Formula	Space group	System	Method	Remark	Result
TiSi	Pnma	Cᵢ, most stable site, C taken from diamond	PBEsol on rescaled r2SCAN geometries	not checked against measurements	solution energy without ZPE correction 1.56 eV
an extra Sb atom in hydrogenated amorphous silicon nitride (SiN:H) with 20% H	-	charge 0, mean over cells' lowest sites	r2SCAN+rVV10 on r2SCAN geometries	not checked against measurements; the glass is a bond-switching model	solution energy referenced to bulk Sb 1.62 eV; E_sol (ref. free Sb atom) -1.17 eV
a-SiC:H with 42 at.% H (modeled as Si₄₀C₄₄H₆₀)	-	one Kr atom, most stable location in one simulation box, center-to-nearest-atom distance in undisturbed glass: 1.64 Å, shortest contact: Kr···H 2.37 Å	r2SCAN on r2SCAN+rVV10 geometries	not checked against measurements; the glass is a bond-switching model	solution energy E_sol (gas-phase reference, negative = bound) 0.96 eV
single Rh atom inserted into an amorphous SiCN:H network with 39 at.% H	-	charge state +2, E_F at midgap, averaged over the lowest-energy site of each cell	HSE06 on r2SCAN geometries	not checked against measurements; the glass is a bond-switching model; the glass settled further in some cells	E_sol (ref. free Rh atom) -0.55 eV
interstitial Mo in amorphous Nb₂O₅	-	charge state +1, E_F at midgap, averaged over the lowest-energy site of each cell	r2SCAN	not checked against measurements; a learned potential made the glass	solution energy referenced to bulk Mo -0.64 eV; E_sol (ref. free Mo atom) -6.25 eV
an extra Na atom in amorphous SiOₓ with x = 1.75	-	charge +1, Fermi level at mid-gap, mean over cells' lowest sites	r2SCAN+rVV10 on r2SCAN geometries	not checked against measurements; the glass is a bond-switching model	solution energy referenced to bulk Na -1.13 eV; E_sol (ref. free Na atom) -2.27 eV
Si₄O₅N₂ (amorphous)	-	one Cl2 molecule, most stable location in one simulation box, center-to-nearest-atom distance in undisturbed glass: 2.55 Å, shortest contact: Cl···O 2.80 Å	rev-vdW-DF2 on r2SCAN+rVV10 geometries	not checked against measurements; a learned potential made the glass; for the intact gas, which may also react with the glass	solution energy E_sol (gas-phase reference, negative = bound) 0.13 eV
interstitial B in amorphous Ti₄₂C₁₇N₄₁	-	relaxed from the largest voids, site-averaged	r2SCAN	not checked against measurements; a learned potential made the glass	solution energy referenced to bulk B -0.11 eV
Mo	Im3̄m	Fe(Mo)	PBEsol on r2SCAN geometries	not checked against measurements	solution energy of Fe relative to bulk Fe 0.64 eV
NbC	Fm3̄m	Al(Nb)	PBEsol on r2SCAN geometries	not checked against measurements; the ideal crystal is unstable in this method	E_sol(Al), μ_Al = E_bulk(Al), μ_Nb = E_bulk(Nb) 1.97 eV
an extra Li atom in hydrogenated amorphous silicon nitride (SiN:H) with 20% H	-	charge +1, Fermi level at mid-gap, mean over cells' lowest sites	DD-PBE0 on r2SCAN geometries	not checked against measurements; the glass is a bond-switching model; the glass settled further in some cells	E_sol (ref. free Li atom) -2.90 eV
AlV₂C	P6₃/mmc	Cuᵢ	r2SCAN	not checked against measurements	solution energy of Cu relative to bulk Cu 2.09 eV